| Compound | Space group | Method | Computed energy band gap [eV] |
|---|---|---|---|
| ordered GeS₀.₇₅Se₀.₂₅ | I4/mmm | hybrid DFT (HSE06) | 0.0 |
| ordered MgS₀.₂Te₀.₈ | I4̄m2 | DFT (LDA) | 2.0 |
| In₂Zn₂CdO₆ | R3m | hybrid DFT (HSE06) | 2.1 |
| ThCdRb₂Se₄ | P2/m | hybrid DFT (HSE06) | 2.3 |